When the (11-20) surface of ordered Cd0.25Hg0.75Te (space group R3m) (9.2 Å film) is calculated with r2SCAN+D3(BJ)-ATM (remark: doubtful: the cells may differ in a second way, such as a distortion that only some of them made, so their differences needn't come from the stated change), the electron affinity is 4.10 eV.